{"formula": "Ho(CO3)(OH)", "sg": "P212121", "xc": "DFT (r2SCAN)", "remark": "4f levels left out", "E_above_hull [meV per atom]": 0.0, "crystallographic density Dx [g cm⁻³]": 5.74}
{"formula": "IrTiYO6", "sg": "C2/c", "xc": "DFT (r2SCAN)", "K/G": 2.59, "vl [km/s]": 6.26, "transverse sound velocity [km/s]": 3.16, "average sound speed v_avg [km/s]": 3.55, "Debye temperature θD [K]": 458, "κph,min [W/(m K)]": 1.3}
{"formula": "Zn6Nb2Hf", "sg": "R-3m", "xc": "DFT (r2SCAN)", "hafnium 5d density of states at the Fermi energy per eV per hafnium atom": 0.73, "niobium 4d density of states at the Fermi energy per eV per niobium atom": 0.90, "zinc 3d density of states at the Fermi energy per eV per zinc atom": 0.016}
{"formula": "Pd12Fe3Mn", "sg": "P4/mmm", "xc": "DFT (r2SCAN)", "per-atom electron population of the occupied Mn(3d) states": 5.4, "barycentre of the filled part of the Mn 3d band referenced to the Fermi energy [eV]": -2.87, "per-atom electron population of the occupied Fe(3d) states": 6.3, "barycentre of the filled part of the Fe 3d band referenced to the Fermi energy [eV]": -4.06, "per-atom electron population of the occupied Pd(4d) states": 9.3, "barycentre of the filled part of the Pd 4d band referenced to the Fermi energy [eV]": -2.90}
{"formula": "PaAc2Rb3Te6", "sg": "C2/m", "xc": "r2SCAN+rVV10", "N(EF) [per eV per atom]": 0.47}
{"formula": "Ni5MnTe", "sg": "P4/mmm", "xc": "DFT (r2SCAN)", "interband ε2 at 3 eV": 12, "interband ε2 at 5 eV": 7.1}
{"formula": "thortveitite-type copper diarsenate", "xc": "r2SCAN+U", "mean combined spin moment of each Cu atom and the polarization it induces [Bohr magnetons]": 1}
{"formula": "Mn2LuGe2", "sg": "I4/mmm", "xc": "DFT (r2SCAN)", "real part of the relative permittivity at 633 nm": 3.8, "imaginary part of the dielectric function at 633 nm": 16}
{"formula": "Co2S3 (dicobalt trisulfide)", "sg": "Pbcn", "xc": "DFT (r2SCAN)", "C44 [GPa]": 131, "C55 [GPa]": 81.7, "C66 [GPa]": 99.8}
{"formula": "PdBa2SbO6", "sg": "Fm-3m", "xc": "DFT (r2SCAN)", "shortest Sb–O distance [Å]": 2.01, "shortest Pd–O distance [Å]": 2.09, "shortest Ba–O distance [Å]": 2.90}
{"formula": "GaFe2MnN", "sg": "C2/m", "xc": "DFT (r2SCAN)", "shortest Fe–N distance [Å]": 1.93, "shortest Mn–N distance [Å]": 1.94, "shortest Mn–Ga distance [Å]": 2.68}
{"formula": "PtPd2Mg3Sc3", "sg": "P-62m", "xc": "DFT (r2SCAN)", "volume-normalised absorption cross-section of a small spherical particle in water over 400–700 nm [μm²/μm³]": 25, "volume-normalised absorption cross-section of a small spherical particle in water over 700–1350 nm [μm²/μm³]": 5.5}
{"formula": "beta-cadmium metaphosphate", "xc": "DFT (r2SCAN)", "E_above_hull [meV per atom]": 19, "energy of cohesion [eV per atom]": 4.92, "crystallographic density Dx [g cm⁻³]": 3.83, "experimental value": "density 3.88 g/cm³ (orthorhombic, X-ray diffraction)"}
{"formula": "YScZnAl", "sg": "F-43m", "xc": "DFT (r2SCAN)", "reflectance at a wavelength of 450 nm [%]": 51, "reflectance at a wavelength of 550 nm [%]": 55, "reflectance at a wavelength of 633 nm [%]": 57, "reflectance at a wavelength of 650 nm [%]": 57}
{"formula": "Mn2Ac2O3Se2", "sg": "I4/mmm", "xc": "DFT (r2SCAN)", "per-atom electron population of the occupied O(2p) states": 4.8, "band center ε_2p − E_VBM of occupied O states [eV]": -3.47, "per-atom electron population of the occupied Se(4p) states": 4.8, "band center ε_4p − E_VBM of occupied Se states [eV]": -2.89}
{"formula": "GaZnLiF6", "sg": "P42nm", "xc": "DFT (r2SCAN)", "r²SCAN energy gap without spin-orbit interaction [eV]": 5.70}